Calculated properties

Formula & Space group & System & Theory & Result \\
\hline
tetragonal Ag$_{5}$Ga$_{4}$ & I4/mmm, no. 139 & - & DFT (PBEsol) & E$_{form}$ 0.0 eV atom⁻¹ \\
Pd5Au6 & C2/m & Cd substituting for Pd (next to 6 Au and 6 Pd), 1 in 15 & DFT (r2SCAN) & cell parameter a 8.129 angstrom; lattice constant b 10.64 angstrom; lattice parameter c 4.719 angstrom; average nearest-neighbor distance at the 12-coordinate dopant site 2.843 angstrom; lattice volume change on a per-atom basis 0.751 % \\